Calculated properties

HSE06 predicts that an O vacancy with 2 N in place of 2 O beside it near the interface of amorphous HfO2 on amorphous In2O3 (1.3 Å into the amorphous In2O3 from interface 1) (remark: one site in one model; one charge is only metastable; the defect moves or rebonds away from this site; a nearby site is lower; a lower state of another sort isn't counted; an unsure charge correction; this method missed its lab check) has an Et − Ev (+5/+4), a-In2O3 of 3.85 eV.